rev-vdW-DF2 run on surface reaction CH3C(O)CHCCH_ads → CH3CCHCCH_ads + O_ads on single-crystal Mo(321) (remark: not checked against measurements) finished: ΔE of reaction with adsorbates at infinite separation = -1.49 eV
r2SCAN+rVV10 run on amorphous HfO2, reaction Hf-O + HCl → Hf-Cl + H-O of one molecule with one Hf-O bond, lowest found in a search over such bonds (remark: this method missed its lab check on reaction energies; a learned potential made the glass; the search is unsure in glasses with a metal; the attacked bond doesn't fully break) finished: product-state energy with the free molecule plus empty glass as the zero of energy (negative = more stable) = -0.67 eV
r2SCAN+rVV10 run on a-Si3N4 with 4.3 NH2/nm² and 4.3 NH/nm², reaction [C5H7O2]* + Mo(MeCp)(CO)2(NO) → [C5H7O2]Mo(MeCp)(CO)(NO)* + CO (Mo(MeCp)(CO)2(NO) = dicarbonyl(methylcyclopentadienyl)(nitrosyl)molybdenum) at a full inhibitor layer of acetylacetone (enol) (bound by Hacac + NH2* → C5H7O2* + NH3; 3.4 per nm²), less one molecule per cell,, 1.16 nm² supercell (remark: not checked against measurements; its edge-sharing tetrahedra may be unusually reactive; one patch of a glass that a learned potential made; the slab has a lower form) finished: reaction energy to the adsorbed products, relative to the separated reactants = 0.20 eV, reaction energy from the separated reactants to the separated products = 0.48 eV
RPBE//rev-vdW-DF2 run on C2H2 + O → CHC + OH reaction with all species adsorbed on Ni(111) (remark: not checked against measurements) finished: ΔE of reaction with adsorbates at infinite separation = 0.57 eV
RPBE//rev-vdW-DF2 run on CH3C(CH)(CH3)NH2 + O → CH3C(C)(CH3)NH2 + OH reaction with all species adsorbed on Ru(0001) (remark: not checked against measurements) finished: ΔE of reaction with adsorbates at infinite separation = 0.15 eV
optB88-vdW//rev-vdW-DF2 run on surface reaction Al(C2H5)F2(a) → AlF2(a) + C2H5(a) over Al-terminated TiAl(110) (γ phase) (remark: this method puts whole depositions too far uphill) finished: ΔE of reaction with adsorbates at infinite separation = 0.56 eV
optB88-vdW//rev-vdW-DF2 run on CH3NH(a) → CH3N(a) + H(a) on RhAl(110)-Al/Rh (remark: not checked against measurements) finished: ΔE of reaction with adsorbates at infinite separation = -0.23 eV
r2SCAN+rVV10//rev-vdW-DF2 run on cyclo[C(CH2)CHCHCHCH]_ads → cyclo[C(CH2)CCHCHCH]_ads + H_ads at the platinum (111) surface (remark: not checked against measurements) finished: ΔE of reaction with adsorbates at infinite separation = 0.72 eV